First-principles data

compound  space group  method  calculated band gap [eV]
Ga4PAs2Sb  I-4  PBEsol  0.39